Calculated properties

When InGeTe2 [R-3m] is calculated with DFT-r2SCAN, the E$_f$ is -0.18 eV per atom.

We ran rev-vdW-DF2 on Sr$_6$Te$_2$SeI$_6$ [C2/m, No. 12] and found that its E$_f$ is -1.97 eV per atom.